DFT results

HSE06 on r²SCAN geometries predicts that an O atom (bonded to 4 In at 2.08 to 2.25 Å) in a-In-Ga-O (cation ratio In:Ga = 2:1) (defect-free, quenched sample 4) (remark: such values missed their lab check; a learned potential made the glass) has a C_Q(¹⁷O) of -1.54 MHz.
LAK on r²SCAN geometries gives a Ga atom (with a share of the trapped electrons; neighbours O at 1.89, 1.89 and 1.93 Å; nearest metal Ga at 2.45 Å; 4.5 Å from the defect) at interstitial H (charge -1; as a hydroxyl; nearest metals Zn at 2.5 Å, In at 2.6 Å, In at 2.6 Å, Ga at 2.6 Å and In at 2.9 Å) in amorphous In-Ga-Zn oxide (In:Ga:Zn = 3:1:1) (remark: such values missed their lab check; a learned potential made the glass; metals trap two of the electrons, and in HSE06 such forms are almost never as stable as charge +1; includes a lasting rearrangement of the glass) a ⁷¹Ga quadrupole coupling constant (C_Q) of -17.3 MHz and an asymmetry parameter of the nuclear quadrupole interaction of 0.38.
ωB97M-V/SMD//B3LYP-D4 predicts that the cleavage of the Si-N bond in Si(OH)3-NHSi(OH)3 (Si3N4 cluster model) by aqueous HF in the presence of HCl (3 further explicit waters, etchant at 1 mol/L, its parts already together, associative path) (remark: this method missed its lab check; the change with temperature is unreliable; ωB97M-V's Si-N barriers are far below those from measured etch rates) has a largest free energy barrier at 80 °C measured from the reactants or any preceding minimum of 22.1 kJ/mol and a log10 of the reaction rate per bond in 1/s from the Eyring equation at 80 °C with the preassociated etchant complex at 1 M of 9.6.
r2SCAN meta-GGA predicts that an O atom (bonded to 2 In and 2 Zn; 2.34 Å from the defect) at interstitial H (charge -1; as H on metal; nearest metals In at 1.8 Å, In at 2.1 Å, Zn at 2.2 Å, Zn at 2.4 Å and Zn at 3.2 Å) in non-crystalline In–Ga–Zn oxide with [In]:[Ga]:[Zn] = 1:1:4 (remark: such values missed their lab check; a learned potential made the glass; usually not the lowest form at this charge; the sign means little, as η is near 1) has a C_Q(¹⁷O) of 2.14 MHz and an asymmetry parameter of the nuclear quadrupole interaction of 0.98.
r²SCAN+rVV10 gives OH adsorbate on a clean GaSb(110) substrate (coverage 0.63 per nm², intact) an E_def(surface) of 0.94 eV, an adsorbate distortion energy of 0.00 eV, an interaction energy (E_int) of the distorted fragments, adsorbate and surface of -3.77 eV, a nonlocal dispersion component of E_ads of -0.08 eV, an adsorption-induced change in zero-point energy of 0.12 eV and a highest-frequency harmonic mode of the adsorbate of 3780 1/cm.
HSE06 hybrid DFT gives carbon interstitial near the heterointerface of an amorphous Al2O3 film on amorphous InGa3Zn2O8 (0.8 Å into the amorphous InGa3Zn2O8 from interface 2, bonded to 1 Ga + 2 O at charge +2, bonded to 1 Ga + 1 In + 1 O at charge 0) (remark: one site in one model; shallow levels aren't counted; includes a wider rearrangement of the stack) a q for E_VBM ≤ EF ≤ E_CBM in a-InGa3Zn2O8 of 2 e.
rev-vdW-DF2 predicts that an ordered monolayer of the aminosilane C10H17NSi (O-H* + R-SiMe2(NMe2) → O-SiMe2R* + HNMe2, R = phenyl) on Si(111), with one OH on each top Si atom (2.61 molecules per nm², 2 per cell) (remark: this kind of calculation missed its lab check; such tilts were far too large) has an average cant angle of the tails, measured from the surface normal of 42 °.
HISS predicts that a near-interfacial O vacancy in the Al2O3/In0.5Ga0.5As(001) heterostructure (As-terminated substrate) (5.2 Å into the amorphous Al2O3 from interface 1, the upper As-terminated (001) face of In0.5Ga0.5As against Al2O3) (remark: one site in one model; shallow levels aren't counted; a lower structure may be missing) has a stable charge from the valence band maximum to the conduction band minimum of In0.5Ga0.5As of 2 e.
HISS gives a tin dopant on a phosphorus site in zinc-blende GaP (F-43m) (net spin 2 μB at charge +1 and 1 μB at charge 0) (remark: the spin is unsure) a mass-weighted displacement ΔQ between charge states +1 and 0 of 2.09 amu^½ Å and a largest atom displacement on changing charge state, +1/0 of 0.11 Å.
rev-vdW-DF2//r²SCAN+rVV10 gives the etch step (*N)2(*NH)SiF + HF(g) + H2O(g) → (*N)(*NH)SiF2 + *NH + H2O(g) (HF breaking the Si-N back bond (to *N), with H2O as the proton's relay) on amorphous Si3N4 with 4.3 × 10¹⁴ F/cm² and 4.3 × 10¹⁴ NH/cm² (at the Si that starts bonded to F at 1.59, N at 1.69, N at 1.80 and N at 1.84 Å, whose 1.80 Å bond breaks, 1.16 nm² cell) (remark: r2SCAN+rVV10 missed its lab check on barriers; a lower path may exist; its edge-sharing tetrahedra may be unusually reactive; one patch of a glass that a learned potential made; one site of one small amorphous model; the surface is metastable, as it has a lower form) an Ea (from the adsorbed state) of 1.17 eV, a ΔE‡ measured from the separated reactants of 0.01 eV and a reverse barrier from the adsorbed products of 0.58 eV.
GGA-PBEsol gives Cu at the coincidence interface of Mo(110) with Ti(0001) (one solute atom per 1.05 nm², matched at 15:14 surface cells, rotated by 0.4°, Ti strained by 1.4% and -0.6%) (remark: the same calculation in r2SCAN missed its lab check; an idealized interface, with no sites tried inside the Ti; the partner has distorted; may depend strongly on the coverage) a Rice-Wang change in work of separation per solute atom, solute on the Mo fracture surface (negative if embrittling) of 0.82 eV.
PBE0-D3(BJ)//ωB97X-D3(BJ) predicts that the gas-phase dissociative electron attachment e⁻ + Ti(CH2Ph)Cl3 → TiCl3 + CH2Ph⁻ (remark: not checked against measurements) has a thermodynamic threshold energy at 0 K of 0.97 eV.
DD-PBE0 on HSE06 geometries gives a complex of an aluminum dopant on an indium site and an aluminum dopant on an indium site in bixbyite In2O3 (charge +1, spin 1/2, on the In site with 6 O at a mean 2.18 Å and the In site with 6 O at a mean 2.19 Å, about C1 symmetry, nucleus: O with 1 Al at 1.88 Å and 2 In at 2.32 to 2.34 Å, with the most spin) an isotropic hyperfine parameter a for ¹⁷O of -38.9 MHz, a ¹⁷O anisotropic hfi parameter (A∥ − a)/2 of -110 MHz, a ¹⁷O NQCC of -12.1 MHz and an atomic spin population (Voronoi partitioning) of 0.713 electrons.
r²SCAN-D4//ωB97X-D3(BJ) predicts that the gas-phase protolysis Nb(OH)F4 + H2O → Nb(OH)2F3 + HF (remark: the same calculation in ωB97M-V missed its lab check on activation energies; the saddle lies below the separated products) has a ΔH‡ (298 K, singlet path, vs. separated reactants) of -4.6 kJ/mol.
HSE06 hybrid DFT gives Zn on Ga's site next to Zr on Ga's site in beta-Ga2O3 (C2/m) (charge +1, spin 1/2, on the Ga site with 4 O at a mean 1.84 Å and the Ga site with 6 O at a mean 2.00 Å, about C1 symmetry, nucleus: Ga with 4 O at 1.81 to 1.90 Å, 1.9 Å from the atom with the most spin) (remark: the isotropic part lacks core polarization) a principal value of A(⁶⁹Ga) closest to zero of -59.6 MHz, a ⁶⁹Ga A-tensor eigenvalue of intermediate magnitude of -61.4 MHz and a largest-magnitude principal value of the ⁶⁹Ga hyperfine tensor of -63.3 MHz.
PW6B95-D3(BJ)//ωB97X-D3(BJ) predicts that the gas-phase reaction Al(CH3CH(CH3)O)(CH3)2 + HI → Al(CH3CH(CH3)O)(CH3)I + CH4 (remark: the same calculation in ωB97M-V missed its lab check on activation energies) has a ΔH‡ (298 K, singlet path, vs. separated reactants) of 7.0 kJ/mol.
LAK ΔSCF on r²SCAN geometries gives non-crystalline InGaZnO4 formed by cooling at 3 kelvin per picosecond (defect-free) (remark: such values missed their lab check; a learned potential made the glass) a Δ⟨BE(O 1s) − BE(In 3d)⟩ vs crystalline In2O3, max over 8 quenched samples of 0.20 eV, a 1σ of Δ⟨EB(O 1s) − EB(In 3d)⟩ over 8 quenched samples of 0.07 eV, a ΔΔE_B(O 1s − Zn 2p), atom-averaged, relative to crystalline ZnO, mean over 8 quenched samples of -0.32 eV, a shift in mean EB(O 1s) − EB(Zn 2p) with respect to crystalline ZnO, lowest of 8 quenched samples of -0.45 eV, a Δ⟨BE(O 1s) − BE(Zn 2p)⟩ vs crystalline ZnO, max over 8 quenched samples of -0.13 eV and a 1σ of Δ⟨EB(O 1s) − EB(Zn 2p)⟩ over 8 quenched samples of 0.1 eV.
r2SCAN meta-GGA predicts that a Ga atom (bonded to 4 O; 2.62 Å from the defect) at interstitial H (charge +1; as a hydroxyl; nearest metals Zn at 2.4 Å, Zn at 2.4 Å, Zn at 2.4 Å, Ga at 2.6 Å and Zn at 2.8 Å) in a-Ga-Zn-O (cation ratio Ga:Zn = 1:2) (remark: not checked against measurements; a learned potential made the glass; includes a lasting rearrangement of the glass; without the cell's charged background, about 0.2 eV higher per unit of positive charge; with the core hole its sign may differ) has an initial-state Ga 1s core-level binding energy shift relative to the Ga average in the defect-free film of -0.56 eV and an initial-state Ga 1s core-level binding energy shift relative to the same atom in the defect-free structure of -0.08 eV.
GGA-PBEsol gives the band of the bend of OH bonded to Hf and Si (one mode per cell) at the reacting site before the step O-HfCl3* + MeOH → O-HfCl2(OMe)* + HCl (earlier: HfCl4 binds at O-H and loses Cl as HCl) on (101)-oriented alpha-cristobalite SiO2 with 4.9 Q3 Si-OH surface sites per nm² (1.6 nm² cell) (remark: such values missed their lab check in r2SCAN+rVV10) a vibrational frequency in the harmonic approximation of 1142 1/cm.
BEEF-vdW on rescaled rev-vdW-DF2 geometries predicts that one niobium atom incorporated on the cobalt sublattice of CoAl at 2.1 Å below the Al/Co-terminated (110) face (remark: the same calculation in rev-vdW-DF2 missed its lab check on pure metals; run without spin, though it may be magnetic) has an E_sub (Nb from Nb(s), Co to FM Co(s)) of 1.36 eV and a segregation energy E_seg with respect to the same type of site at a depth of 4.1 Å (negative if this site is favoured) of -1.33 eV.
harmonic transition-state theory on optB88-vdW//rev-vdW-DF2 predicts that the reaction MoO2(acac)2* → MoO2(acac)* + acac* on Mo(111) (acac: acetylacetonate) (remark: the same calculation in rev-vdW-DF2 missed its lab check on barriers; no saddle, as the path falls straight to the products) has a log10 k_fwd (s⁻¹) at 200 °C of 10.4, a log10 k_fwd (s⁻¹) at 300 °C of 10.9 and a log10 k_fwd (s⁻¹) at 400 °C of 11.2.
HSE06 hybrid DFT predicts that a complex of an oxygen self-interstitial and a zirconium dopant on an yttrium site in cubic Y2O3 (Ia-3) (charge 0, spin 1/2, on the Y site with 6 O at a mean 2.28 Å, about C1 symmetry, nucleus: Zr with 7 O at 2.12 to 2.25 Å, part of the defect, 2.12 Å from the atom with the most spin) (remark: this charge is never the stable one; the sign means little, as η is near 1) has a quadrupolar coupling constant of ⁹¹Zr of -17.4 MHz and a nuclear quadrupole coupling asymmetry η of 0.98.
DD-PBE0 on HSE06 geometries gives a complex of a boron dopant on an aluminum site and a boron dopant on an aluminum site in wurtzite AlN (charge -1, spin 1/2, about C1 symmetry, nucleus: Al with 4 N at 1.89 to 1.94 Å, 2.47 Å from the atom with the most spin) (remark: this charge is never the stable one) an aluminum-27 nuclear quadrupole coupling eQV_zz/h of -2.06 MHz and an atomic spin population (Voronoi partitioning) of 0.073 electrons.
r2SCAN meta-GGA predicts that S trapped at a vacancy of Ti in TiAlN2 (I41/amd) (S next to 2 N, one Al atom moved from its own site to a site of Ti) (remark: rough, from a coarse k-mesh) has an Ω_rel of 10.3 Å^3.